Computed values

RhSbTe (space group #198); r2SCAN's bands fitted to HSE06's (with spin-orbit coupling); electronic band gap used (HSE06 hybrid functional, spin-orbit effects included) 0.71 eV
Ti3N2 (space group #167), (01-15) surface plane; PBEsol; surface energy 2.77 J/m2
BaSiTeO6 (space group P312), (10-11) surface; r2SCAN (remark: may be polar); surface energy 0.91 J/m2
CdZnSi2P4 (space group #82); Boltzmann equation in r2SCAN; proportion of κL due to wave-like phonon tunnelling at room temperature (Boltzmann equation, r2SCAN) 0.64 %; r2SCAN Boltzmann-transport lattice thermal conductivity anisotropy (highest/lowest direction) at room temperature 1.06; lowest directional κL at room temperature (r2SCAN, phonon BTE) 14.81 W/mK; mode-averaged phonon linewidth normalized by frequency at room temperature with the r2SCAN meta-GGA 0.7 %; mean κ_lat at room temperature obtained by solving the phonon Boltzmann equation with r2SCAN force constants 15.44 W/mK